{"compound": "monoclinic RhCo5", "space_group": "C2/m", "method": "DFT-LDA", "remark": "doubtful: it includes the strain energy of another functional's geometry", "formation energy from the elements [eV atom⁻¹]": 0.07}
{"compound": "trigonal Nb3TeCl7", "space_group": "P3m1", "method": "r2SCAN+D3(BJ)", "formation energy from the elements [eV atom⁻¹]": -1.49}
{"compound": "tetragonal CoPt4Ni2Cu", "space_group": "P4mm", "method": "PET-OMat-S (machine-learned potential)", "formation energy from the elements [eV atom⁻¹]": -0.11}
{"compound": "orthorhombic Bi2S2Te", "space_group": "Immm", "method": "rSCAN", "remark": "doubtful: it includes the strain energy of another functional's geometry", "formation energy from the elements [eV atom⁻¹]": -0.29}
{"compound": "SrLa2Nb2O9", "space_group": "I4/mmm", "method": "MACE-MPA-0 (machine-learned potential)", "formation energy from the elements [eV atom⁻¹]": -3.18}
{"compound": "HfTe5", "space_group": "Cmcm", "method": "SCAN+rVV10", "formation energy from the elements [eV atom⁻¹]": -0.47}
{"compound": "trigonal ordered VReS1.5Te2.5", "space_group": "P3m1", "method": "HSE06 hybrid DFT", "remark": "doubtful: it includes the strain energy of another functional's geometry", "formation energy from the elements [eV atom⁻¹]": -0.28}
{"compound": "HgPbS2", "space_group": "P-4m2", "method": "RPA@r2SCAN", "formation energy from the elements [eV atom⁻¹]": -0.28}
{"compound": "tetragonal Fe9Co2Pd", "space_group": "P4/mmm", "method": "optPBE-vdW", "remark": "doubtful: it includes the strain energy of another functional's geometry", "formation energy from the elements [eV atom⁻¹]": 0.03}
{"compound": "trigonal Ga5AlN3P3", "space_group": "P3m1", "method": "BEEF-vdW", "formation energy from the elements [eV atom⁻¹]": -0.27}
{"compound": "ZrIrCuIn", "space_group": "F-43m", "method": "WC", "formation energy from the elements [eV atom⁻¹]": -0.44}
{"compound": "hexagonal TmZnIn", "space_group": "P63/mmc", "method": "optPBE-vdW", "remark": "doubtful: it includes the strain energy of another functional's geometry", "formation energy from the elements [eV atom⁻¹]": -0.37}
{"compound": "C8O4S2", "space_group": "Pca21", "method": "rVV10", "formation energy from the elements [eV atom⁻¹]": -0.20}
{"compound": "tetragonal ScCu2GeP", "space_group": "I4mm", "method": "r2SCAN meta-GGA", "formation energy from the elements [eV atom⁻¹]": -0.48}
{"compound": "trigonal Si4CGe3", "space_group": "P3m1", "method": "r2SCAN+rVV10+SOC", "remark": "doubtful: it includes the strain energy of another functional's geometry", "formation energy from the elements [eV atom⁻¹]": 0.28}
{"compound": "anatase (TiO2)", "method": "MACE-MPA-0 (machine-learned potential)", "formation energy from the elements [eV atom⁻¹]": -3.21, "expt.": "formation enthalpy -939.7 kJ/mol (anatase, 298 K)"}
{"compound": "orthorhombic ordered NaIn0.5Ga0.5Te2", "space_group": "Amm2", "method": "LAK", "formation energy from the elements [eV atom⁻¹]": -0.70}
{"compound": "monoclinic SnMoTe4", "space_group": "Cm", "method": "SCAN+rVV10", "remark": "doubtful: it includes the strain energy of another functional's geometry", "formation energy from the elements [eV atom⁻¹]": 0.00}
{"compound": "orthorhombic CCl2F2", "space_group": "Fdd2", "method": "PET-MAD-S 1.6+D3(BJ) (machine-learned potential)", "formation energy from the elements [eV atom⁻¹]": -1.15}
{"compound": "Co3Cu3Sn2", "space_group": "Pmmm", "method": "GGA-PBEsol", "formation energy from the elements [eV atom⁻¹]": 0.08}
{"compound": "NiCuAl2", "space_group": "Imm2", "method": "MACE-MPA-0 (machine-learned potential)", "formation energy from the elements [eV atom⁻¹]": -0.31}
{"compound": "orthorhombic Ag3AlF8", "space_group": "C222", "method": "r2SCAN meta-GGA", "formation energy from the elements [eV atom⁻¹]": -2.08}
{"compound": "orthorhombic BeMg3TeS3", "space_group": "Amm2", "method": "HSE06 hybrid DFT", "formation energy from the elements [eV atom⁻¹]": -1.26}
{"compound": "orthorhombic MgAg2GeSe4", "space_group": "Ama2", "method": "HSE06 hybrid DFT", "formation energy from the elements [eV atom⁻¹]": -0.57}